First-principles data

[optB88-vdW] hexagonal B₂LuRh₃ (P6/mmm, No. 191): density of states within about 0.4 eV of the Fermi level = 0.369 states/eV per atom
[DFT-PBEsol] rhombohedral lithium gallium telluride (LiGaTe₂) (R3m, No. 160), (112̄0) surface, 8.7 Å film: ionization potential = 5.30 eV